RPBE-D3//r2SCAN+rVV10 predicts that CF2 adsorbed on bare α-MoO3(010) (coverage 0.77 per nm², intact) (remark: not checked against measurements; electrons probably enter the slab's conduction band, so it's sensitive to the cell and method) has an adsorption energy, defined as E(adsorbate/surface) − E(surface) − E(free adsorbate) of -1.64 eV.

r²SCAN predicts that La,Gd-codoped polar orthorhombic (Pca2_1) HfO2 with La on 3.12% and Gd on 3.12% of the cation sites and compensating vacancies on 1.56% of the O sites (σ = 0, one Hf30LaGdO63 SQS supercell, coherent polarization reversal with polar/spacer layer exchange) (remark: not checked against measurements) has an energy of the polarization-reversed state with respect to the starting state, for a fixed dopant arrangement of 16.4 meV per formula unit and a ½ΔP on switching, c-axis component of 46.3 μC cm⁻².